DFT results

formula & case & functional & remark & E$_{seg}$ at the most favorable segregation site, relative to a substitutional site in bulk Cu (negative if bound) [eV] \\
\hline
fcc Cu Σ7 (321)[-111] symmetrical tilt boundary containing Pd & one segregated atom for every 0.96 nm² of boundary & PBEsol & the same calculation in r2SCAN missed its lab check & -0.30 \\
W at the Cu/TaN coincidence phase boundary, (111) plane of Cu against the Ta-terminated (0001) plane of WC-type TaN & one solute atom per 0.66 nm², with TaN strained -0.6% and -0.6% to fit a 4:3 surface-cell match at 30° rotation & RPBE & not checked against measurements; an idealized interface, with no sites tried inside the TaN & -1.10 \\
Be at the coincidence interface of Cu(111) with N-terminated TiN(111) & one solute atom per 0.66 nm², matched at 4:3 surface cells, rotated by 30°, TiN strained by -2.4% and -2.4% & RPBE & not checked against measurements; an idealized interface, with no sites tried inside the TiN & -1.05 \\